Computed values

Within DFT (r2SCAN), monoclinic ordered Hf0.5Zr0.5Si2C3 (space group #8) is found to have a strong-absorption onset (α = 10 μm⁻¹) of 2.511 eV, a R at 589 nm of 32.87 %, a refractive index at a wavelength of 589 nm of 3.683, a k (589 nm) of 0.123, a refractive index at a wavelength of 193 nm of 2.002 and a k (193 nm) of 1.427. orthorhombic strontium lead hafnium oxide (SrPbHf2O6) (space group #44) was studied in DFT (PBEsol), where its strong-absorption onset (α = 10 μm⁻¹) equals 3.956 eV, its R at 589 nm equals 17.95 %, its refractive index at a wavelength of 589 nm equals 2.470, its k (589 nm) equals 0.000, its refractive index at a wavelength of 193 nm equals 2.256 and its k (193 nm) equals 1.877. tetragonal PbBiSe2F (space group #129) was studied in MS2, where its strong-absorption onset (α = 10 μm⁻¹) equals 1.142 eV, its R at 589 nm equals 49.20 %, its refractive index at a wavelength of 589 nm equals 3.332, its k (589 nm) equals 2.734, its refractive index at a wavelength of 193 nm equals 1.125 and its k (193 nm) equals 1.794. Ni2In-type strontium difluoride (under 6 GPa) was studied in hybrid DFT (HSE06), where its strong-absorption onset (α = 10 μm⁻¹) equals 9.841 eV, its R at 589 nm equals 4.299 %, its refractive index at a wavelength of 589 nm equals 1.523, its k (589 nm) equals 0.000, its refractive index at a wavelength of 193 nm equals 1.600 and its k (193 nm) equals 0.000. Experimentally, SrF2 (Fm-3m) at ambient pressure has a refractive index of 1.433 (at 1050 nm).